When FeNiB$_{2}$ [Cm] is calculated with MACE-MPA-0 (machine-learned potential), the ΔE relative to the Pmn21 configuration is -0.994 meV per atom.
We ran GFN1-xTB (tight binding) on NbW2MoS8 [Pmm2] and found that its minimum optical phonon frequency ω$_{min}$ at the Γ point (imaginary modes negative) is 20.32 cm^-1.
We ran r2SCAN meta-GGA on GaBN2 [R3m] (at 5 GPa) (remark: without LO-TO splitting) and found that its ω$_{max}$(Γ) is 1091 cm^-1.
We ran revTPSS on Ti4CN3 [Cmmm] and found that its density of states within about 0.2 eV of the Fermi energy is 0.359 states/eV per atom.
When Ga$_{3}$N$_{2}$As [Imm2] is calculated with PBE+D4, the formation enthalpy is -0.29 eV per atom.
We ran PET-OMat-S (machine-learned potential) on Ru$_{3}$ZnN [Pm$\bar{3}$m] and found that its G$_{Hill}$ is 117.6 GPa, its VRH-averaged elastic modulus E is 303.0 GPa, its elastic stiffness constant C$_{11}$ is 429.4 GPa, its elastic stiffness constant C$_{12}$ is 143.1 GPa, its elastic stiffness constant C$_{44}$ is 103.1 GPa and its Hill-averaged Poisson ratio is 0.288.
We ran DFT (PBEsol) on NaLaZr$_{2}$O$_{6}$ [Pmma] (Pmma ordered phase, 67% dissimilar pairs) and found that its formation enthalpy is -3.29 eV per atom.
When RbNbF3 [Pm-3m] (at 4 GPa) is calculated with DFT (PBE), the volume is 15.8 Å³/atom.
When Ta$_{2}$AgAl [Pmmm] is calculated with DFT (PBE), the volume is 17.3 Å³/atom.
When PbHg2ZnTe4 [Aem2] is calculated with DFT (PBEsol), the formation enthalpy is -0.15 eV per atom.
We ran PW91 on Ga2InBN4 [Pm] and found that its calculated VBM–CBM gap is 1.36 eV.
We ran r2SCAN meta-GGA on Zr$_{2}$HfS$_{6}$ [P$\bar{3}$m1] and found that its minimum optical phonon frequency ω$_{min}$ at the Γ point (imaginary modes negative) is 53.94 cm^-1.